Calculated properties

AuCu₂SiS₄ (I4̄2m, no. 121), (100) face, 10.7 Å thick by HSE06 → near-Fermi-level density of states (DOS, window half-width ≈ 0.2 eV) 0.440 states/eV per atom